- c-CeO2(110) (fluorite, Fm-3m, free-standing slab, 8 cation layers), with 2 × (O replaced by NH) on each face per 42 Å² cell: PBEsol on r²SCAN+rVV10 geometries (remark: not checked against measurements; sensitive to the arrangement of H) absolute electrostatic potential energy difference between the vacuum regions on either side of the slab 0.00 eV
- Cu in Fm-3m, γ-line for a rigid shift of 1/2[110] on the (001) plane: PBEsol on r²SCAN geometries (remark: not checked against measurements) unstable stacking-fault energy, relaxed only along the normal 885 mJ/m²
- CoSi2 in Fm-3m, isolated 0.71 nm thick (100) slab, 5 atomic layers, both faces Si-terminated, with 7.1 O atoms/nm² adsorbed in an ordered layer on the top face, 300 K, current along [011]: DFT-r2SCAN (remark: not checked against measurements) conductance per unit width in the ballistic limit 6.08 G₀/nm, ballistic conductance normalised to cross-sectional area 0.665 ×10¹⁵ S/m², bulk-normalized ballistic conductance per area 0.832, σ/σ_bulk in the constant relaxation time approximation with τ = τ_bulk 0.523, ballistic conductance relative to the clean film along the same crystal direction 0.848
- O-site vacancy in 1:2 In:Zn amorphous oxide (cation atomic ratio), mean over samples: HISS + transition-state theory with r²SCAN prefactors (remark: a learned potential made the glass; not checked against measurements) log10 of the defect diffusivity in cm²/s, charge +2, 100 °C -18.8, log10 of the defect diffusivity in cm²/s, charge +2, 200 °C -15.1, log10 of the defect diffusivity in cm²/s, charge +2, 300 °C -12.6, log10 of the defect diffusivity in cm²/s, charge +2, 400 °C -10.9
- unpassivated a-Al2O3 slab without adsorbates, reaction Ru(EtCp)2 → Ru(EtCp)* + EtCp* (Ru(EtCp)2 = bis(ethylcyclopentadienyl)ruthenium), 1.11 nm² cell: HSE06-D3(BJ)//r²SCAN+rVV10 (remark: r2SCAN+rVV10 missed its lab check on barriers; includes a rearrangement of the surface; one patch of a glass that a learned potential made; the saddle covers only part of the step) ETS − EIS, with the adsorbed state as initial state (IS) 2.29 eV
- O–P bond cleavage in adsorbed PO, leaving O* and P*, on CoAl(110) with mixed Al/Co termination: RPBE//rev-vdW-DF2 Ea from the adsorbed reactant 0.50 eV
- gaseous IrO2Cl, name: chlorodioxoiridium: B2GP-PLYP-D3(BJ)//ωB97X-D3(BJ) (remark: not checked against measurements) EA_v 1.81 eV, adiabatic electron affinity (EA_a) 2.38 eV, vertical electron detachment energy of the anion 3.36 eV
- a (100) superlattice of rutile TiO2 and GeO2, 2 and 1 cation planes in turn, stress-free, space group Pnnm: r²SCAN+rVV10 (remark: not checked against measurements) mean Ti–X distance (X = bonded atom) 1.947 Å, minimum Ti bond distance d_min 1.910 Å, effective number of nearest neighbors around Ti 5.9, maximum displacement d_max of Ti from its ideal site 0.04 Å, mean Ge–X distance (X = bonded atom) 1.899 Å, minimum Ge bond distance d_min 1.885 Å
- reduced-density amorphous InGaZnO4 (ρ = 5.53 g cm⁻³), O atom (bonded to 2 In and 1 Ga at 1.84 to 2.16 Å), defect-free, quenched sample 2: DFT-r2SCAN (remark: such values missed their lab check; a learned potential made the glass; the sign means little, as η is near 1) C_Q (e²qQ/h) of ¹⁷O 4.58 MHz, EFG tensor asymmetry 0.93
- ordered Ga0.125Al0.875N in Cm, erbium-for-gallium substitution (ErGa), an ordered alloy: DFT-r2SCAN nearest-neighbor Er-N distance (charge state +1) 2.12 Å, off-centre displacement of the Er atom at charge +1 0.16 Å, nearest-neighbor Er-N distance (charge state 0) 2.14 Å, off-centre displacement of the Er atom at charge 0 0.05 Å
- a-TiO2 slab with 4.1 surface OH per nm², reaction [C2H3O2]* + HfCl4 → Cl* + [C2H3O2]HfCl3* at a full inhibitor layer of acetic acid (bound by AcOH + OH* → C2H3O2* + H2O; 4.1 per nm²), less one molecule per cell,, 1.46 nm² cell, gas at 10 Pa: transition-state theory on HSE06-D3(BJ)//r²SCAN+rVV10 (remark: not checked against measurements; one patch of a glass that a learned potential made; the product can fall back, so it assumes a further step that takes 1 s; with estimated vibrations) log10 of the site-normalized net reaction rate in s⁻¹ at 150 °C, with competing channels neglected 0.9, log10 of the site-normalized net reaction rate in s⁻¹ at 250 °C, with competing channels neglected 0.4, log10 of the site-normalized net reaction rate in s⁻¹ at 350 °C, with competing channels neglected -1.6
- amorphous indium gallium zinc oxide with an atomic ratio of In:Ga:Zn = 4:1:1, O atom (bonded to 2 In and 2 Ga; 2.90 Å from the defect) at an O vacancy holding one H (charge -1; as H on metal; the missing O was bonded to 2 In and 2 Ga; nearest metals Ga at 1.8 Å, Ga at 2.2 Å, In at 2.3 Å, In at 2.3 Å and Ga at 3.4 Å): DFT-r2SCAN (remark: such values missed their lab check; a learned potential made the glass; the structure isn't a minimum in HSE06; it may ionize in a larger cell; metals trap two of the electrons, and in HSE06 such forms are almost never as stable as charge +1) C_Q (e²qQ/h) of ¹⁷O -2.37 MHz, EFG tensor asymmetry 0.47